Crystal, Case, Theory, Remark, Result
free-standing (101) slab of polar orthorhombic (Pca21) ZrO2 with 8 cation layers, "polar axis [001], HCl-covered surfaces (3 HCl/37 Å² each)", PBEsol on r2SCAN+rVV10 geometries, not checked against measurements; includes the effect of the field from its faces' net charge; the bare film is only metastable; it may have no barrier to the lower form; only metastable, "energy change from the bare film (per HCl taken up, negative if favorable) -1.391 eV"
free-standing (001) slab of polar orthorhombic (Pca21) Hf0.5Zr0.5O2 with 6 cation layers, "polar axis c, Hf and Zr in alternate planes, with 2 × (O replaced by NH) on each face per 26 Å² cell, faces named by its polarization as cut", PBEsol on r2SCAN+rVV10 geometries, "not checked against measurements; the film left that phase as it relaxed, and what it became depends on the search; rough, as the bare film leaves this phase", "energy change from the bare film (per O replaced by NH, taking up NH3 and giving off H2O, negative if favorable) 0.945 eV"
a free-standing (101) film of 8 cation layers cut from polar orthorhombic (Pca21) HfO2, "polar axis c, with 1 H2O taken up on each face and 1 × (H⁺ taken off on the positive face and H⁺ added on the negative face) per 36 Å² cell", one-shot HSE06 on r2SCAN+rVV10 orbitals and geometries, not checked against measurements; the bare film is only metastable, "energy change from the bare film (per cell, taking up H2O, negative if favorable) -4.767 eV"